reaction Co(iPr-dad)* → Co* + iPr-dad* on Co/Si-terminated CoSi(100), iPr-dad: 1,4-diisopropyl-1,4-diazabutadiene by optB88-vdW//rev-vdW-DF2 (remark: the same calculation in rev-vdW-DF2 missed its lab check; the barrier may be too low, as DFT didn't follow the whole path; a much lower path may exist) => transition-state energy relative to the adsorbed reactant 1.78 eV
reaction Ni(CH3CH(CH2)CH3)Cl* → NiCl* + CH3CH(CH2)CH3* on Al/Ni-terminated NiAl(110) by rev-vdW-DF2 (remark: this method missed its lab check) => transition-state energy relative to the adsorbed reactant 0.68 eV
MoO(CH3)* → MoO* + CH3* on Mo(110) by rev-vdW-DF2 (remark: this method missed its lab check) => transition-state energy relative to the adsorbed reactant 0.37 eV
reaction Pt(CH3)2(Cp)* → Pt(CH3)(Cp)* + CH3* on Si-terminated PtSi(011) (axes b < a < c) by optB88-vdW//rev-vdW-DF2 (remark: the same calculation in rev-vdW-DF2 missed its lab check; the barrier may be far too high, as the path may not begin at the reactant's lowest pose) => transition-state energy relative to the adsorbed reactant 0.77 eV
reaction Mo((CH3)3CN)(N(CH3)2)2* → Mo((CH3)3CN)(N(CH3)2)* + N(CH3)2* on Si-terminated hexagonal MoSi2(10-11) by optB88-vdW//rev-vdW-DF2 (remark: the same calculation in rev-vdW-DF2 missed its lab check; only an estimate, as no saddle converged) => transition-state energy relative to the adsorbed reactant 0.35 eV
the reaction RhI* → Rh* + I* on Al/Rh-terminated RhAl(110) by RPBE//rev-vdW-DF2 => transition-state energy relative to the adsorbed reactant 0.31 eV
CH3C(CH2)(CH3)N* → CH3C(CH3)N* + CH2* on Si-terminated Mo3Si(110) by optB88-vdW//rev-vdW-DF2 (remark: the same calculation in rev-vdW-DF2 missed its lab check) => transition-state energy relative to the adsorbed reactant 1.34 eV
surface reaction CH3NH_ads → CH3N_ads + H_ads on CoAl(110), Al/Co termination by optB88-vdW//rev-vdW-DF2 (remark: the same calculation in rev-vdW-DF2 missed its lab check) => transition-state energy relative to the adsorbed reactant 0.48 eV
CHCHCHCO* → CCHCHCO* + H* on Rh(111) by r2SCAN+rVV10//rev-vdW-DF2 (remark: the same calculation in rev-vdW-DF2 missed its lab check; the slab's lower magnetic state isn't used) => transition-state energy relative to the adsorbed reactant 0.28 eV
CH3C(O)CC(CH2)O* → CH3C(O)CC(CH)O* + H* on Ir(211) by RPBE//rev-vdW-DF2 => transition-state energy relative to the adsorbed reactant 0.81 eV
AlH3F* → AlH2F* + H* on the Al-terminated RuAl(100) surface by r2SCAN+rVV10//rev-vdW-DF2 (remark: the same calculation in rev-vdW-DF2 missed its lab check) => transition-state energy relative to the adsorbed reactant 1.16 eV
the reaction Zn(Me-amd)* → Zn* + Me-amd* on Cu(111), Me-amd: N,N'-dimethylacetamidinate by optB88-vdW//rev-vdW-DF2 (remark: the same calculation in rev-vdW-DF2 missed its lab check; the saddle has no imaginary mode on a rigid slab) => transition-state energy relative to the adsorbed reactant 0.04 eV